Calculations on a Zn atom (bonded to 4 O; 2.52 Å from the defect) at an O vacancy (charge +2; the missing O was bonded to 1 In and 3 Zn; nearest metals Zn at 2.4 Å, In at 2.4 Å, Zn at 2.5 Å, Zn at 2.7 Å and Zn at 2.9 Å) in amorphous In-Zn oxide (In:Zn = 1:3) with r²SCAN (remark: not checked against measurements; a learned potential made the glass; without the cell's charged background, about 0.2 eV higher per unit of positive charge; with the core hole its sign may differ) yield a Zn 1s binding energy shift in the initial-state approximation, relative to the Zn mean in the pristine film of 0.17 eV and an initial-state chemical shift of the Zn 1s XPS binding energy from the same atom's defect-free value of 0.37 eV.

Calculations on a Zn atom (bonded to 4 O; 2.60 Å from the defect) at interstitial H (charge -1; as a hydroxyl; nearest metals Zn at 2.5 Å, Ga at 2.5 Å, Zn at 2.6 Å, Ga at 2.7 Å and Zn at 2.8 Å) in gallium zinc oxide (amorphous, 1 Ga per 2 Zn) with r²SCAN (remark: not checked against measurements; a learned potential made the glass; it may ionize in a larger cell; metals trap two of the electrons, and in HSE06 such forms are almost never as stable as charge +1; without the cell's charged background, about 0.2 eV higher per unit of positive charge; with the core hole its sign may differ) yield a Zn 1s binding energy shift in the initial-state approximation, relative to the Zn mean in the pristine film of -0.25 eV and an initial-state chemical shift of the Zn 1s XPS binding energy from the same atom's defect-free value of 0.26 eV.

Calculations on a Zn atom (with a share of the trapped electrons; neighbours O at 1.86, 1.92 and 1.93 Å; nearest metal Zn at 2.81 Å; 3.41 Å from the defect) at an O vacancy (charge 0; the missing O was bonded to 4 Zn; nearest metals Zn at 1.6 Å, Zn at 1.7 Å, Zn at 1.8 Å, Zn at 2.0 Å and Zn at 3.4 Å) in indium zinc oxide (amorphous, 1 In per 5 Zn) with r²SCAN (remark: not checked against measurements; a learned potential made the glass; with the core hole its sign may differ) yield a Zn 1s binding energy shift in the initial-state approximation, relative to the Zn mean in the pristine film of 0.76 eV and an initial-state chemical shift of the Zn 1s XPS binding energy from the same atom's defect-free value of 0.47 eV.

Calculations on a Zn atom (bonded to 4 O; 3.66 Å from the defect) at interstitial H (charge -1; as a hydroxyl; nearest metals Zn at 2.5 Å, Zn at 2.6 Å, Ga at 2.6 Å, Zn at 2.7 Å and Zn at 3.0 Å) in a-InGaZnO (In:Ga:Zn = 5:1:6) with r²SCAN (remark: not checked against measurements; a learned potential made the glass; it may ionize in a larger cell; metals trap two of the electrons, and in HSE06 such forms are almost never as stable as charge +1; includes a lasting rearrangement of the glass; without the cell's charged background, about 0.2 eV higher per unit of positive charge; with the core hole its sign may differ) yield a Zn 1s binding energy shift in the initial-state approximation, relative to the Zn mean in the pristine film of 0.25 eV and an initial-state chemical shift of the Zn 1s XPS binding energy from the same atom's defect-free value of 0.11 eV.